Computed values

r2SCAN run on Al2InP3 (C2/m), at 1 GPa finished: longest In–X distance (X = first-shell neighbor) = 2.657 Å, volume strain ε_V = -1.300 %